First-principles data

| Compound | Case | Theory | Work function [eV] |
|---|---|---|---|
| PtHg | thin film exposing the (110) face, around 8 angstroms thick, outermost mercury swapped out for manganese | PBEsol | 4.77 |